Computed values

crystal, space group, system, functional, result
Ca₂SrAs₂, "P3̄m1, No. 164", n-type carriers, HSE06+SOC, largest ratio of power factor to scattering time at 300 K 11 ×10¹⁰ W/(m K² s); largest ratio of power factor to scattering time at 600 K 31 ×10¹⁰ W/(m K² s); largest ratio of power factor to scattering time at 900 K 51 ×10¹⁰ W/(m K² s)
Cu3MnSe2S2, Cmm2, at 300 K, r2SCAN meta-GGA, cubic-to-harmonic force ratio in percent at classical thermal displacements 24; 4ph percentage of the scattering rate of heat-carrying modes 16; percentage contribution of tunneling to thermal conductivity 1
Sn₃Ge, "P4̄m2, No. 115", -, PBEsol+SOC, maximum phonon energy 26 meV
lithium hexafluoroaurate, "R3̄, No. 148", at 300 K, r2SCAN meta-GGA, median MFP of heat-carrying phonons 8.4 nm; median phonon group velocity (heat-carrying modes) 1.6 km s⁻¹; thermal-conductivity-weighted median phonon lifetime 5.1 ps
TcRb₂F₆, "P3̄m1, No. 164", -, r2SCAN meta-GGA, average vibrational frequency of the rubidium atoms 80 cm^-1; average vibrational frequency of the technetium atoms 264 cm^-1; average vibrational frequency of the fluorine atoms 284 cm^-1
lanthanum zirconium oxide, "C2/m, No. 12", free holes, HSE06+SOC, Seebeck coefficient at 900 K and a carrier concentration of 1e+18 cm⁻³ 821 μV/K; Seebeck coefficient at 900 K and a carrier concentration of 1e+19 cm⁻³ 623 μV/K; Seebeck coefficient at 900 K and a carrier concentration of 1e+20 cm⁻³ 425 μV/K; Seebeck coefficient at 900 K and a carrier concentration of 1e+21 cm⁻³ 228 μV/K
HfAuIn, F-43m, -, r2SCAN meta-GGA, Fröhlich α for holes 0.23; electron polaron coupling constant α 0.13
N₂H₇GaF₄, "C2/m, No. 12", n-type carriers, HSE06+SOC, largest ratio of power factor to scattering time at 300 K 3.0 ×10¹⁰ W/(m K² s); largest ratio of power factor to scattering time at 600 K 8.3 ×10¹⁰ W/(m K² s); largest ratio of power factor to scattering time at 900 K 15 ×10¹⁰ W/(m K² s)